DFT results

## K2O6OsTa (Fm-3m)
r²SCAN results
density: 7.40 g/cm³
crystal binding energy relative to isolated atoms: 5.68 eV per atom

## HfMg3O14Pb3S2 (P321)
r2SCAN+rVV10 results
density: 5.90 g/cm³
decomposition energy (negative if stable): 89 meV atom⁻¹
crystal binding energy relative to isolated atoms: 5.11 eV per atom

## RbCdBr3 (Pnma)
r2SCAN+rVV10 results
density: 4.73 g/cm³
decomposition energy (negative if stable): -24 meV atom⁻¹
crystal binding energy relative to isolated atoms: 2.78 eV per atom
lab value: density = 4.68 g/cm³ (NH4CdCl3 type)

## BMgSc (Cmcm)
r²SCAN results
density: 2.65 g/cm³
decomposition energy (negative if stable): 73 meV atom⁻¹
crystal binding energy relative to isolated atoms: 4.37 eV per atom
DOS at the Fermi level: 0.51 per eV per atom

## B6UW2 (R-3m)
r²SCAN results
density: 12.70 g/cm³
decomposition energy (negative if stable): -13 meV atom⁻¹
crystal binding energy relative to isolated atoms: 7.00 eV per atom
DOS at the Fermi level: 0.30 per eV per atom

## Co2Si2O7 (P-31m)
r²SCAN results
density: 3.90 g/cm³
decomposition energy (negative if stable): 95 meV atom⁻¹
crystal binding energy relative to isolated atoms: 5.67 eV per atom

## Be7Co3Si2 (I4/mmm)
r²SCAN results
density: 4.58 g/cm³
decomposition energy (negative if stable): 34 meV atom⁻¹
crystal binding energy relative to isolated atoms: 4.39 eV per atom
DOS at the Fermi level: 0.21 per eV per atom

## B1 HoS
r2SCAN+rVV10 results
density: 8.05 g/cm³
DOS at the Fermi level: 0.41 per eV per atom

## Fe5Al3 (I4/mmm)
r²SCAN results
density: 5.96 g/cm³
decomposition energy (negative if stable): 81 meV atom⁻¹
crystal binding energy relative to isolated atoms: 4.41 eV per atom
DOS at the Fermi level: 0.72 per eV per atom

## I3Nb (C2/m)
r2SCAN+D4 results
density: 5.51 g/cm³
DOS at the Fermi level: 0.121 per eV per atom

## Co2Ni (Pnma)
r²SCAN results
density: 9.15 g/cm³
decomposition energy (negative if stable): 20 meV atom⁻¹
crystal binding energy relative to isolated atoms: 4.70 eV per atom
DOS at the Fermi level: 0.84 per eV per atom

## MnTh3Sb3N3 (P4/nmm)
r²SCAN results
density: 8.48 g/cm³
decomposition energy (negative if stable): -4 meV atom⁻¹
crystal binding energy relative to isolated atoms: 5.69 eV per atom
DOS at the Fermi level: 0.08 per eV per atom

## MnO6RhY2 (P2_1/c)
PBE results
density: 6.27 g/cm³
decomposition energy (negative if stable): 68 meV atom⁻¹
crystal binding energy relative to isolated atoms: 6.06 eV per atom

## F6SrTi (R-3)
r2SCAN+rVV10 results
density: 3.46 g/cm³
decomposition energy (negative if stable): 33 meV atom⁻¹
crystal binding energy relative to isolated atoms: 5.46 eV per atom

## TiClF3 (C2/m)
r2SCAN+rVV10 results
density: 2.78 g/cm³
decomposition energy (negative if stable): 12 meV atom⁻¹
crystal binding energy relative to isolated atoms: 4.98 eV per atom

## Be3S6Sc2 (P2/m)
r²SCAN results
density: 2.62 g/cm³
decomposition energy (negative if stable): 184 meV atom⁻¹
crystal binding energy relative to isolated atoms: 4.86 eV per atom

## Cl4CuMo (P-1)
r2SCAN+rVV10 results
density: 3.90 g/cm³
decomposition energy (negative if stable): 57 meV atom⁻¹
crystal binding energy relative to isolated atoms: 3.56 eV per atom

## AlBCNiO6 (R-3)
r²SCAN results
density: 3.97 g/cm³
decomposition energy (negative if stable): 45 meV atom⁻¹
crystal binding energy relative to isolated atoms: 6.05 eV per atom

## BSi2V6 (P-62m)
r²SCAN results
density: 5.60 g/cm³
decomposition energy (negative if stable): 84 meV atom⁻¹
crystal binding energy relative to isolated atoms: 5.40 eV per atom
DOS at the Fermi level: 0.70 per eV per atom

## F10FeMn2Ni2 (P4_2/mnm)
r2SCAN+U results
density: 4.30 g/cm³
decomposition energy (negative if stable): 3 meV atom⁻¹

## CsPtTl (Pnma)
PBE results
density: 9.44 g/cm³
decomposition energy (negative if stable): 15 meV atom⁻¹
crystal binding energy relative to isolated atoms: 2.83 eV per atom
DOS at the Fermi level: 0.27 per eV per atom

## AsCa2 (I4/mmm)
PBE results
density: 3.11 g/cm³
decomposition energy (negative if stable): 43 meV atom⁻¹
crystal binding energy relative to isolated atoms: 3.21 eV per atom
DOS at the Fermi level: 0.29 per eV per atom

## Gd2O4SiTe (Pbcm)
r²SCAN results
density: 7.29 g/cm³
decomposition energy (negative if stable): 0 meV atom⁻¹
crystal binding energy relative to isolated atoms: 6.42 eV per atom

## K2HfS3 (Cmc21)
r²SCAN results
density: 3.39 g/cm³
decomposition energy (negative if stable): 6 meV atom⁻¹
crystal binding energy relative to isolated atoms: 4.55 eV per atom